Simulation summary

| Compound | Symmetry | System | Functional | Remark | Result | measured |
|---|---|---|---|---|---|---|
| Sc3InN4 | Pm-3m | on the lattice of Sc3TiN4 | PET-MAD-S 1.6 (machine-learned potential) | - | wavenumber of the lowest-lying optical phonon at the Brillouin zone centre (negative if imaginary) 181.5 cm⁻¹ | - |
| TaWC2 | R-3m | +1.2% uniaxial strain along [0001] | DFT-PBE | - | mean transverse normal strain -0.347 % | - |
| Ge2Si5C5 | Cm, monoclinic | at 3 GPa | DFT-PBE | doubtful | mean density of states in a window of roughly ±0.4 eV centred on EF 0.132 states/eV per atom | - |
| TaW2MoP4 | Amm2, orthorhombic | - | MS2 | - | volume per atom 14.6 Å³/atom | - |
| cubic perovskite KMgF3 | Pm-3m | - | DFT-PBE | - | density ρ 3.019 g/cm3; mean nearest-neighbor separation 2.191 Å; unit cell dimension a 4.046 Å; average distance from the K site to its 12 nearest neighbors 2.861 Å | density 3.15 g/cm³ (perovskite, single crystal, 293 K, bulk density), a = 4.008 Å (cubic perovskite) |
| Li2RhGaO4 | P-3m1, trigonal | constrained to the Li2RhScO4 lattice | DFT-PBEsol | - | mean nearest-neighbor separation 1.859 Å; average distance from the Ga site to its 6 nearest neighbors 2.076 Å | - |
| Mo3ReS8 | P-6m2 | - | PBE+D3(BJ) | - | unit cell dimension a 3.145 Å; unit-cell parameter c 23.97 Å; density ρ 5.907 g/cm3; mean nearest-neighbor separation 2.398 Å; minimum distance from Re to its nearest neighbors 2.395 Å; d_max from Re to its first coordination shell 2.395 Å | - |
| Ag2SnSi | Pmn21 | on the lattice of Pt2SnSi | DFT-r2SCAN | - | mean nearest-neighbor separation 2.594 Å; average distance from the Ag site to its 9 nearest neighbors 2.724 Å | - |
| CaIr2As2 | I4/mmm, tetragonal | - | SCAN | - | mean density of states in a window of roughly ±0.2 eV centred on EF 0.358 states/eV per atom | - |
| SnSi2 | P3m1 | - | BLYP | - | volume per atom 27.3 Å³/atom | - |
| Al2PSb | P3m1, trigonal | - | PET-OMAD-S (machine-learned potential) | - | formation energy -0.27 eV per atom | - |
| MgMn2O4 | Fddd, orthorhombic | - | DFT-r2SCAN | - | total magnetic moment per atom 0.00 μB per atom | MgMn2O4 (phase not stated): saturation moment per atom 0.029 μB (4.2 K, approximate) |